{"compound": "PdYAs", "space_group": "P63/mmc", "method": "DFT (r2SCAN)", "interband imaginary permittivity ε″ at 3 eV": 8.6, "interband imaginary permittivity ε″ at 5 eV": 7.8}
{"compound": "GaIn8Ag2", "space_group": "C2/m", "method": "DFT (r2SCAN)", "interband imaginary permittivity ε″ at 0.5 eV": 197, "interband imaginary permittivity ε″ at 0.75 eV": 127, "interband imaginary permittivity ε″ at 1 eV": 70, "interband imaginary permittivity ε″ at 1.25 eV": 48, "interband imaginary permittivity ε″ at 1.5 eV": 35, "interband imaginary permittivity ε″ at 2 eV": 17}
{"compound": "ordered Au2In0.5Ga0.5Sn", "space_group": "Imma", "method": "DFT (r2SCAN)", "interband imaginary permittivity ε″ at 3 eV": 5.0, "interband imaginary permittivity ε″ at 5 eV": 3.4}
{"compound": "PdHf2Sb3", "space_group": "P-4m2", "method": "DFT (r2SCAN)", "interband imaginary permittivity ε″ at 0.5 eV": 32, "interband imaginary permittivity ε″ at 0.75 eV": 34, "interband imaginary permittivity ε″ at 1 eV": 30, "interband imaginary permittivity ε″ at 1.25 eV": 20, "interband imaginary permittivity ε″ at 1.5 eV": 19, "interband imaginary permittivity ε″ at 2 eV": 17}